DFT results

compound & functional & remark & result \\
\hline
CaS(100) (Fm-3m)/SiO2(110) (I-42d) heterojunction & r2SCAN+rVV10 with HSE06 band edges & - & valence band offset of the film with respect to the substrate 3.19 eV; conduction band offset of the film with respect to the substrate -1.24 eV \\
CaS(100) (Fm-3m)/HfO2(001) (P42/nmc) heterojunction & r2SCAN+rVV10 with HSE06 band edges & - & valence band offset of the film with respect to the substrate 3.21 eV; conduction band offset of the film with respect to the substrate 0.296 eV \\
amorphous AlYO3 on top of GaN & dielectric-dependent PBE0 & a learned potential made the glass & calculated insulator band gap 6.42 eV \\
Pbca PdSe2(001) on R3m BaTiO3(11-20) & r2SCAN+rVV10 with HSE06 band edges & - & valence band offset of the film with respect to the substrate 1.86 eV \\